| Formula | Symmetry | System | Functional | Remark | Result |
|---|---|---|---|---|---|
| HfTa2NbN4 | #156 | P3m1 atomic arrangement with 20% mixed pairs | PBEsol | - | calculated band gap 0.0 eV |
| KTlAl2F8 | #65 | -1% (001) biaxial strain | PBEsol | - | unit-cell edge length a 7.106 Å; length of lattice vector b 7.107 Å; cell parameter along the c axis 6.288 Å; density 4.700 g cm⁻³; mean NN distance 1.976 Å; smallest first-neighbour distance of potassium 2.856 Å |
| 1T-TiSe2 | - | - | r2SCAN+rVV10 | doubtful | average electron speed at the Fermi level 3.961 10⁵ m/s |
| Ru2IrNi | #10 | at a pressure of 20 GPa | LAK | - | D(E) averaged from about 0.2 eV below to about 0.2 eV above EF 1.093 states/eV per atom; average electron speed at the Fermi level 4.283 10⁵ m/s |